First-principles data

compound, space group, system, theory, result
ordered Ge0.875Si0.125, P3m1, -, B3PW91, calculated band gap 1.0 eV
B6P3AsSb2, Pm, -, SevenNet-0 (machine-learned potential), θ_D from elastic constants 448.7 K
MoSe2, -, "sheet, +1% uniaxial strain along a shortest lattice vector", PBEsol, calculated smallest direct gap 1.544 eV
lithium bismuth oxide (LiBiO2), R-3m, -, HSE06+D3(BJ)-ATM, calculated smallest direct gap 2.424 eV